Calculated properties

GGA-PBEsol predicts that cobalt-site iron in Mn₂CoPdNi₄ [Pmmm, #47] (site fraction 1/4) has a D(E) averaged from about 0.4 eV below to about 0.4 eV above EF of 1.202 states/eV per atom, a spin polarisation near the Fermi level of 15.20 %, a total spin moment per cell of 39.44 μB and a maximum site-projected spin moment of 3.047 μB. rev-vdW-DF2 gives hafnium-site zirconium in HfPd₂Ag [P4/mmm, #123] (site fraction 1/8) a D(E) averaged from about 0.4 eV below to about 0.4 eV above EF of 0.370 states/eV per atom. r²SCAN gives palladium-site platinum in PdCu₂Sn₂ [P6̄m2, #187] (site fraction 1/6) a D(E) averaged from about 0.4 eV below to about 0.4 eV above EF of 0.293 states/eV per atom. N12 gives a neutral missing phosphorus atom in YNiP [P6₃/mmc, #194] (36-site supercell) a D(E) averaged from about 0.4 eV below to about 0.4 eV above EF of 0.501 states/eV per atom. HISS gives W substituting for Bi in Ag2SnBiTe4 [P2/m] (1 in 4) (remark: doubtful: a missing or small moment may come from starting with too little spin, or none) a D(E) averaged from about 0.4 eV below to about 0.4 eV above EF of 0.217 states/eV per atom. r²SCAN gives In₄PSb₃ [R3m, #160] a D(E) averaged from about 0.4 eV below to about 0.4 eV above EF of 0.057 states/eV per atom. DFT-LDA gives AlB2-type ScZn₂ a D(E) averaged from about 0.4 eV below to about 0.4 eV above EF of 0.681 states/eV per atom. HSEsol gives BaNi₃Ge₂ [P6₃/mmc, #194] a D(E) averaged from about 0.4 eV below to about 0.4 eV above EF of 0.454 states/eV per atom.